Simulation summary

ordered YMg1.5Zn2.5 (Amm2); r²SCAN; DOS within ~0.2 eV of EF 0.493 states/eV per atom
TaNbSe3 (P21/m), +3% uniaxial strain along [010]; rSCAN; DOS within ~0.2 eV of EF 0.382 states/eV per atom
Ti7Nb2 (P-6m2); LDA; DOS within ~0.2 eV of EF 1.320 states/eV per atom
Ta5Nb (Pmm2); GGA-PBE; DOS within ~0.2 eV of EF 0.992 states/eV per atom
Hf3Zr2C4N (Cm), ε_biax = -3% in the (100) plane, all other strains zero; GGA-PBEsol; DOS within ~0.2 eV of EF 0.164 states/eV per atom; mean biaxial stress (tension positive) -21.94 GPa
Pt3NiGe2Si2 (Pm), +3% biaxial strain parallel to (001); GGA-PBE; DOS within ~0.2 eV of EF 0.260 states/eV per atom
PbSi3C2Ge2 (Cmm2), pressurized to 5 GPa; r²SCAN; DOS within ~0.2 eV of EF 0.239 states/eV per atom
Ba2TiSbS6 (P-3m1); r²SCAN+rVV10; DOS within ~0.2 eV of EF 0.163 states/eV per atom
lanthanum hexaboride (LaB6) (Pm-3m), lattice fixed to that of EuB6; revPBE+U; DOS within ~0.2 eV of EF 0.141 states/eV per atom
Hf2V (P-3m1); GGA-PBEsol; DOS within ~0.2 eV of EF 0.922 states/eV per atom
Mn4Se3Te, sheet; WC; DOS within ~0.2 eV of EF 0.451 states/eV per atom; spin polarization near the Fermi level 44.02 %; maximum local spin moment 1.551 μB
Mn3Al (I4/mmm), +1% biaxial strain parallel to (001); GGA-PBEsol; DOS within ~0.2 eV of EF 0.940 states/eV per atom; average band velocity magnitude at EF 2.562 10⁵ m/s; spin polarization near the Fermi level -50.72 %; maximum local spin moment 2.499 μB; total energy per atom referenced to zero strain 0.712 meV per atom; mean biaxial stress (tension positive) 1.172 GPa